{"formula": "Co4Ga3Pb", "sg": "#166", "xc": "HSE06", "calculated bandgap energy [eV]": 0.00}
{"formula": "A15 Ti3Ir", "sg": "Pm-3n", "case": "+1% uniaxial strain along [001]", "xc": "PBEsol", "calculated bandgap energy [eV]": 0.00, "measured": "unstrained Ti3Ir (A15, Pm-3n): band gap 0 eV (a metal, no gap)"}
{"formula": "Pt4S", "sg": "P-421c", "case": "at 10 GPa", "xc": "LDA+SOC", "calculated bandgap energy [eV]": 0.00}
{"formula": "Ba2InSbP", "sg": "#11", "case": "at a pressure of 0.5 GPa", "xc": "HSE06", "calculated bandgap energy [eV]": 0.00}
{"formula": "Yb3Ag2HgGe3", "sg": "Cm", "xc": "PBEsol", "calculated bandgap energy [eV]": 0.00}
{"formula": "Sr2PbSb2", "sg": "Cmc21", "xc": "HSEsol", "calculated bandgap energy [eV]": 0.57}
{"formula": "Mg4SiGe3N8", "sg": "#81", "xc": "vdW-DF-cx", "calculated bandgap energy [eV]": 3.28}
{"formula": "K4AuCuAsP", "sg": "#8", "xc": "HSE06", "calculated bandgap energy [eV]": 1.71}
{"formula": "Sc2Ni3MnGe4", "sg": "#115", "xc": "r2SCAN", "calculated bandgap energy [eV]": 0.00}
{"formula": "RbKC2", "sg": "#59", "xc": "HSE06", "calculated bandgap energy [eV]": 4.89}
{"formula": "C18H4F4N4Se4", "sg": "#2", "xc": "r²SCAN+D3(BJ)", "calculated bandgap energy [eV]": 1.38}
{"formula": "SrCaPb2Te4", "sg": "Cmmm", "xc": "GW (G0W0 from PBEsol)", "calculated bandgap energy [eV]": 1.40}